Calculated properties

GGA-PBEsol run on orthorhombic PtLu (Cmcm), in the unit cell of YPt finished: density of states within about 0.2 eV of the Fermi level = 0.625 states/eV per atom, mean Fermi velocity = 5.043 10⁵ m/s, Drude plasma energy (mean over directions) = 5.001 eV, resistivity times mean free path, ρλ (mean over directions) = 12.17 10⁻¹⁶ Ω m²
HISS run on tetragonal Al2Mg2Sr (I4/mmm) finished: density of states within about 0.2 eV of the Fermi level = 0.360 states/eV per atom
vdW-DF-cx run on orthorhombic GaIn3N2As2 (Amm2) (remark: doubtful: it includes the strain energy of another functional's geometry) finished: formation energy = 0.06 eV/atom
HSE06 run on tetragonal SnGaIn4Sc6 (I4/mmm) finished: density of states within about 0.4 eV of the Fermi level = 0.680 states/eV per atom, highest zone-centre vibration of the computed cell = 254.9 cm⁻¹
GGA-PBEsol run on rhombohedral ScCsC2S6 (R-3) (remark: without LO-TO splitting) finished: highest zone-center phonon frequency = 896 cm-1
r2SCAN+D3(BJ)-ATM run on monoclinic W3Ta (P2/m) finished: volume = 16.2 Å³/atom
rMS-RPBEl run on tetragonal RuNiSrGe2 (I-4m2), +3% (001) biaxial strain, out-of-plane dimension fixed finished: density of states within about 0.2 eV of the Fermi level = 0.468 states/eV per atom, energy relative to the unstrained cell = 19.91 meV/atom, mean in-plane stress, positive in tension = 5.537 GPa
LDA run on GaAl2P3 (C222) finished: volume = 19.9 Å³/atom
PBEsol+U run on cubic MnZr3O (Pm-3m) (remark: doubtful) finished: longitudinal speed of sound in a polycrystal = 5.503 km/s, transverse speed of sound in a polycrystal = 2.717 km/s, elastic Debye temperature = 350.2 K
GFN1-xTB (tight binding) run on Ga2Al2As3Bi (Fmm2) finished: shear modulus (Hill average) = 21.63 GPa, Young's modulus (Hill average) = 56.72 GPa, Poisson's ratio (Hill average) = 0.311, longitudinal speed of sound in a polycrystal = 3.980 km/s, transverse speed of sound in a polycrystal = 2.084 km/s, elastic Debye temperature = 233.8 K
HSE06+BSE run on trigonal InSrCsBr6 (P312) finished: binding energy of the lowest direct exciton = 1.748 eV, energy of the lowest bright exciton = 2.732 eV
LDA run on orthorhombic Mo3Ta2Nb (Amm2) finished: calculated band gap = 0.00 eV
PET-OMAD-S (machine-learned potential) run on monoclinic TaInO4 (C2/m) finished: mean lattice thermal conductivity at 300 K = 5.557 W/(m K), mean lattice thermal conductivity at 300 K with a single isotope of each element = 5.560 W/(m K)
GGA-PBEsol run on SbAuNiSn (P3m1) finished: phonon-limited resistivity at 300 K = 11.8 μΩ cm
r²SCAN run on HfRuIrGa (F-43m) (remark: without LO-TO splitting) finished: highest zone-center phonon frequency = 210 cm-1
HSE06 run on CaFeOS (P21), -1.2% biaxial strain in the (100) plane finished: longest distance from Ca to its first shell of neighbours = 2.305 Å